Simulation summary

Crystal, Space group, System, Method, Remark, Result
Br6CaLiY, P-31c, "Br interstitial, in the growth that favours it most", r²SCAN+rVV10 with HSE06 band edges, -, formation energy with Fermi level at valence band top (charge +1) 0.91 eV; formation energy with Fermi level at valence band top (charge 0) 1.89 eV; formation energy with Fermi level at valence band top (charge -1) 3.95 eV
In2O7Ti2, C2/m, Co-on-In substitution, r²SCAN with HSE06 band edges, further charges may be stable, unpaired electrons (charge +2) 2; unpaired electrons (charge 0) 4; unpaired electrons (charge -1) 3
Dy3InS6, Pnnm, "(100) slab, terminated by S over a half layer of Dy, DyS and 2 S", DFT-r2SCAN, 4f levels left out, tensile surface stress averaged over directions 0.0 N/m
rutile GeO2, P42/mnm, N on O's site, r²SCAN with HSE06 band edges, -, unpaired electrons (charge 0) 1; unpaired electrons (charge -1) 0.00
ilmenite-type magnesium metagermanate, R-3, antisite Ge on the Mg sublattice, r²SCAN with HSE06 band edges, further charges may be stable, transition level above valence band (+2/0) 4.13 eV; transition level below conduction band (+2/0) 1.81 eV
CuInSSe, Cc, antisite Cu on the In sublattice, r²SCAN with HSE06 band edges, -, transition level above valence band (0/-1) 0.05 eV; transition level below conduction band (0/-1) 0.96 eV; transition level above valence band (-1/-2) 0.46 eV; transition level below conduction band (-1/-2) 0.54 eV
3R-molybdenum diselenide, R3m, H interstitial defect, r²SCAN+rVV10 with HSE06 band edges, -, unpaired electrons (charge +1) 0.00; unpaired electrons (charge 0) 1
O9P2Te2, Cc, -, r²SCAN with HSE06 band edges, -, p type limit above valence band 1.24 eV
BeMgP4Si2, I-4, Mg vacancy, r²SCAN with HSE06 band edges, further charges may be stable, unpaired electrons (charge +4) 0.00; unpaired electrons (charge +3) 1; unpaired electrons (charge +2) 0.00; unpaired electrons (charge -1) 1; unpaired electrons (charge -2) 0.00
C2MoTi, R-3m, "(0001) slab, terminated by a half layer of Ti over C", DFT-r2SCAN, -, surface energy 3.55 J/m2
quartz (silicon dioxide), P3_221, N–Na defect pair (N(O)–Na(i)), PBE0, -, transition level above valence band (+1/0) 2.95 eV
FeB-type thorium monosilicide, -, "(101) slab, terminated by Th over Th and, on the other side, terminated by Th over Si", DFT-r2SCAN, -, mean surface energy 1.39 J/m²; mean tensile surface stress averaged over directions 1.7 N/m
La3AgSiSe7, P63, Si vacancy, r²SCAN with HSE06 band edges, -, transition level above valence band (-2/-4) 1.66 eV; transition level below conduction band (-2/-4) 0.70 eV
Ru2Si3 (ruthenium sesquisilicide), Pbcn, "(100) slab, terminated by Si over Si and Ru, from the bulk band edges", DFT-HSE06, -, electron affinity 4.11 eV
Ba2Cu3S6V, C2/c, "(100) slab, terminated by Ba over 3 S", DFT-r2SCAN, -, surface energy 0.26 J/m2
Si2Se, Cmcm, "Se vacancy, in the growth that favours it most", r²SCAN+rVV10 with HSE06 band edges, -, formation energy with Fermi level at valence band top (charge 0) 2.04 eV; formation energy with Fermi level at valence band top (charge -1) 2.27 eV